DFT results

non-crystalline In–Ga–Zn oxide with [In]:[Ga]:[Zn] = 3:1:2, O atom (of a hydroxyl; neighbours In at 2.20 Å (which has 6 O), In at 2.23 Å (6 O), In at 2.27 Å (5 O); H at 0.999 Å; 1.0 Å from the defect) at interstitial H (charge +1; as a hydroxyl; nearest metals In at 2.6 Å, In at 2.6 Å, In at 2.7 Å, Ga at 2.8 Å and Ga at 2.9 Å), smeared by 1 eV, energy axis anchored to the peak position measured for ZnO
functional: LAK with a full core hole on r2SCAN geometries
remark: not checked against measurements; a learned potential made the glass
peak cross-section of the O K-edge absorption (1st of 2 peaks): 0.66 Mb
peak cross-section of the O K-edge absorption (2nd of 2 peaks): 1.53 Mb

RuSi (Pm-3m), randomly placed Si atoms on Ru sites, 11.8 per 100 lattice sites, or 24% of the Ru sites
functional: DFT-PBEsol
remark: the lattice partly rebuilt itself on relaxing; a cell changed shape, which a film might not allow; not fully relaxed
typical distance from Ru to the nearest Ru: 2.88 Å
typical distance from Ru to the nearest Si: 2.38 Å
typical distance from Si to the nearest Si: 2.48 Å